[PW91] α-titanium (space group P6_3/mmc), (0001) face, 18.6 Å thick film: electronic density of states near the Fermi level (within about 0.2 eV) = 1.404 states/eV per atom
[r2SCAN] vanadium aluminium carbide MAX phase, (11-20) face, 5.8 Å thick film (remark: doubtful: it includes the strain energy of another functional's geometry): surface energy σ = 2.92 J/m²